First-principles data

Within DFT (PBE), the (110) Ru₂IrAg surface in Pmmm, #47 (4.5 Å film) is found to have a vacuum work function of 4.96 eV.
Within DFT (PBEsol), the (010) cobalt ditelluride surface in Pnnm, #58 (18.6 Å film) is found to have a vacuum work function of 4.73 eV.
The (110) surface of Li2RhGa in F-43m (8.4 Å film) was studied in DFT (PBE), where its vacuum work function equals 3.64 eV.
A film with its surfaces parallel to the (100) planes of titanium monosilicide (about 11 Å thick, with Hf for the outermost Ti) was studied in DFT (PBE), where its vacuum work function equals 3.64 eV.
Within r2SCAN meta-GGA, the (110) CoCuAl₂ surface in P4/mmm, #123 (10.1 Å film) (remark: doubtful) is found to have a vacuum work function of 4.81 eV.
When NiSi (Pnma) is measured, the work function is 4.82 eV. the (001) B31 nickel monosilicide surface (5.6 Å film) was studied in r2SCAN meta-GGA, where its vacuum work function equals 4.39 eV.
the (112̄0) AgCd surface in P6̄m2, #187 (7.5 Å film) was studied in DFT (PBEsol), where its vacuum work function equals 4.19 eV.
A two-dimensional structure of CoNiBr₄ in C2/m, #12 (1 layer) was studied in AM05, where its vacuum work function equals 5.68 eV.
the (100) Hf₂PbSi surface in Pmn2₁, #31 (7.9 Å film) was studied in HSE06 hybrid DFT, where its vacuum work function equals 3.75 eV.
In the lab, CoSi (P213) shows a work function of 4.87 eV (polycrystal). the (001) B20 cobalt monosilicide surface in P2₁3, #198 (8.8 Å film) was studied in RPBE, where its vacuum work function equals 4.39 eV.
Within DFT (PBEsol), a film with its surfaces parallel to the (112̄0) planes of calcium subnitride (about 9 Å thick, with Sr for the outermost Ca) is found to have a vacuum work function of 2.26 eV.
Within optB88-vdW, the (112̄0) Cu₂SnBi surface in P6̄m2, #187 (4.2 Å film) is found to have a vacuum work function of 4.39 eV.